First-principles data

compound	symmetry	system	theory	remark	result
Na₃Sc₂O₄F	R-3m	-	r2SCAN	-	mean atomic volume 11.7 Å³ per atom
Li6(SO4)2S	C2	-	r2SCAN	-	density ρ 2.08 g/cm3; energy relative to competing phases 47 meV atom⁻¹; cohesive energy per atom 4.32 eV atom⁻¹
potassium-doped SnSe with a dopant concentration of 10^16 cm⁻³, grown at 320 °C and anion share 1	-	-	VASP (PBEsol with hybrid band edges)	an upper limit	log10(compensating charge concentration [cm^-3]) 12
β-gallium(II) sulfide	P6₃/mmc	(0001) face	r²SCAN+rVV10	-	surface energy per unit area 0.13 J/m2